pristine (100) face of TiN, ordered monolayer of the alcohol C8H18O (R-OH → RO* + ½ H2, R = octyl)
functional: BEEF-vdW on rev-vdW-DF2 geometries
remark: this kind of calculation missed its lab check
grafting density σ with minimum energy per molecule (σ = 3.2, 3.74 or 4.48): 3.74 molecules/nm²

a-In-Ga-O (cation ratio In:Ga = 1:5), O atom (bonded to 3 Ga at 1.82 to 1.96 Å) (the higher in coupling of 2 such), defect-free, melt-quenched sample 5
functional: r²SCAN
remark: such values missed their lab check; a learned potential made the glass
C_Q (e²qQ/h) of ¹⁷O: 5.93 MHz
asymmetry parameter η of the electric field gradient tensor: 0.44

Ru [P63/mmc], C-S pair (interstitial C and S on Ru's site), 96-site supercell, 4.73 Å apart, sharing no host neighbours, C beside 6 Ru
functional: r²SCAN
remark: not checked against measurements; the interaction reaches far, so further shells and periodic images may matter
binding energy Eb (positive values indicate an attractive interaction): 0.203 eV

cubic Y2O3, Si_Y-F_O associate, charge +2, C1 symmetry, local vibrational mode: the 2nd highest of 4
functional: r²SCAN
mode kinetic energy fraction on the defect Si: 0.46
kinetic energy distribution (KED) fraction for the most strongly contributing of 3 O atoms located 1.69 Å from the defect Si: 0.24
proportion of the vibrational mode's kinetic energy carried by an O neighbour 1.69 Å away from the Si of the defect (2nd greatest share of 3 such neighbours): 0.12
mode kinetic energy fraction on O at 1.69 Å from the defect Si atom (3rd highest value among 3 such neighbors): 0.06
mode kinetic energy fraction on O at 1.68 Å from the defect's Si: 0.05
vibration angle of the defect's Si atom from a ⟨111⟩ direction: 11 deg

process NH2OH + Ge(GeH3)4 → Ge(GeH3)3(ONH2) + GeH4 in the aqueous phase, undissociated solutes at 1 mol L⁻¹ in pure water, no explicit solvent molecules
functional: ωB97M-V/SMD//B3LYP-D4
remark: checked against only a few measurements
ΔG at 25 °C: 26.5 kJ/mol
reaction energy (electronic, no ZPE or thermal corrections): 37.2 kJ/mol

wz-GaN with a cation-site Cr concentration of 16.7%, zero stress, single Ga40Cr8N48 SQS, homogeneous polarization switching via the nonpolar h-BN-like phase
functional: r²SCAN
remark: the same calculation in r2SCAN+rVV10 missed its lab check; real films switch at far lower fields
homogeneous-switching coercive field from the path's steepest slope, forward: 33.6 MV/cm
intrinsic coercive field from the maximum slope of the switching path, backward: 33.2 MV/cm

Zn2SnO4 (P4122) with Ge at 3.1×10²¹ cm⁻³ on 12.5% of Zn sites, ordered array of neutral impurities, 4 nearest-neighbor O, pure host's r2SCAN lattice, local symmetry 2, spin-orbit coupling neglected
functional: HSE06 on r2SCAN geometries
remark: not checked against measurements; another form is close in energy, and other methods may prefer it; the conduction band edge is ill-defined
shift with doping of the lowest-lying state of the split conduction band minimum (CBM): -1.861 eV
lowest-sublevel spectral weight of the split conduction band minimum (CBM): 51 %
shift with doping of the next-to-lowest level of the split conduction band minimum (CBM): 0.991 eV
spectral weight of the second-lowest sublevel of the split CBM: 46 %

SiO2(101) (α-cristobalite, 4.9 single silanols/nm²), band of the bend of OH bonded to Si (mixed with the Si-O stretch of OH bonded to Si; 3 modes per cell) at the reacting site after the step Al-O-H* + HfCl4 → Al-O-HfCl3* + HCl (earlier: AlMe3 monomer binds at O-H and loses Me as CH4, then H2O replaces the grafted group's Me with OH, releasing CH4 (twice)), cell area 1.6 nm²
functional: GGA-PBEsol
remark: such values missed their lab check in r2SCAN+rVV10; the product may have lower forms
intensity-weighted mean harmonic frequency: 882 cm⁻¹

amorphous indium gallium zinc oxide with an atomic ratio of In:Ga:Zn = 2:1:1, O atom (of those within 4 Å) whose 1s level changes most at interstitial H (charge -1)
functional: r2SCAN ΔSCF
remark: not checked against measurements; a learned potential made the glass; without the cell's charged background, about 0.2 eV higher per unit of positive charge; some sites aren't minima in HSE06; some sites include a lasting rearrangement of the glass; most sites probably have a lower form
mean O 1s binding energy of 32 sites minus that of all O atoms in the defect-free film: -0.38 eV
minimum ΔEB(O 1s) over 32 sites, referenced to the mean for O in the defect-free film: -0.96 eV
highest of 32 site-resolved oxygen 1s binding-energy shifts, with the oxygen mean in the defect-free film taken as zero: 0.53 eV
mean core-level binding-energy shift ΔEB of O 1s (6 sites bonded to 2 In and 1 Zn, zero at the O average of the defect-free film): -0.72 eV

Ba+Nb co-substituted ZrO2 with the tetragonal P42/nmc structure (cation-site fractions: 3.12% Ba, 6.25% Nb), stress-free, Zr29Nb2BaO64 SQS supercell, one configuration
functional: GGA-PBEsol
remark: the same calculation in r2SCAN+rVV10 missed its lab check
energy difference from the polar Pca2_1 phase, E − E(Pca2_1): 16.1 meV per formula unit

Ta-O bond breaking by HF(aq) in Ta2O5 modeled as a TaO(OH)2-OTaO(OH)2 cluster, explicit solvation by 3 further H2O, 1 mol dm⁻³ etchant, mechanism in which the metal first coordinates the new ligand
functional: r2SCAN-D4/SMD//B3LYP-D4
remark: this method missed its lab check; includes the metal's uptake of water; the metal may hold too few waters; forms with a further bridge, which can be much lower, were left out
ΔGRC relative to isolated reactants (T = 25 °C): -74.6 kJ/mol
ΔG‡(TS1) vs. separated reactants (Ta–F formation, 25 °C): -53.1 kJ/mol
relative free energy of the second transition structure (H transfer) at 25 °C, with the sum of the isolated reactants set to zero: -64.0 kJ/mol
G_rel of the 3rd TS (Ta–O bond scission with H transfer, T = 25 °C, zero at isolated reactants): -66.9 kJ/mol

Ti5Si3 [P63/mcm], Sb_i diffusion
functional: RPBE on r2SCAN geometries
remark: not checked against measurements
migration energy along [001]: 2.91 eV
upper bound on the migration barrier for three-dimensional diffusion: 6.12 eV
dissolution energy of Sb at the rate-limiting saddle point (reference: bulk antimony): 3.57 eV
true interstitial energy above the ground-state configuration on a host lattice site: 0.90 eV
diffusion barrier between interstitial sites, excluding paths that rest on a host atom's site: 2.01 eV

amorphous indium gallium zinc oxide with an atomic ratio of In:Ga:Zn = 2:1:3, H atom (of a hydroxyl; nearest O at 0.971 and 2.17 Å; its O has Zn at 1.94 Å (which has 4 O), Zn at 2.08 Å (4 O)) at an O vacancy holding two H (charge +2; as one H on metal and a hydroxyl; the missing O was bonded to 4 In; nearest metals In at 2.2 Å, In at 2.2 Å, In at 2.5 Å, Zn at 3.0 Å and In at 3.1 Å)
functional: HSE06 on r2SCAN geometries
remark: such values missed their lab check, which had only other elements; a learned potential made the glass; includes a lasting rearrangement of the glass
C_Q(²H): 0.284 MHz
asymmetry parameter η of the electric field gradient tensor: 0.04

a-Ga-Zn-O (cation ratio Ga:Zn = 1:1), O atom (bonded to 2 Ga and 1 Zn; 3.22 Å from the defect) at an O vacancy (charge 0; the missing O was bonded to 2 Ga and 2 Zn; nearest metals Ga at 1.2 Å, Ga at 1.6 Å, Zn at 2.4 Å, Zn at 2.4 Å and Zn at 3.4 Å)
functional: r²SCAN
remark: such values missed their lab check; a learned potential made the glass
C_Q (e²qQ/h) of ¹⁷O: 5.49 MHz
asymmetry parameter η of the electric field gradient tensor: 0.43

XeF2 adsorbed on aminated monoclinic HfO2(001), with 3.8 bridging NH2 and 3.8 bridging OH per nm², coverage 0.95 per nm², reacted: split into Xe (unbound) and 2 × F (on Hf), 2 Xe-F bonds opened
functional: ωB97M-V//r2SCAN+rVV10
remark: not checked against measurements; the surface is metastable, as it has a lower form; other products may be lower
energy of reactive adsorption from the gas phase, negative for exothermic adsorption: -3.76 eV

reaction Hf(N(CH3)2)4(NH3)* → Hf(HN(CH3)2)(N(CH3)2)3(NH2)* on Hf/N-terminated HfN(100)
functional: RPBE//rev-vdW-DF2
remark: this method puts whole depositions too far uphill
ΔE of reaction with adsorbates at infinite separation: -1.02 eV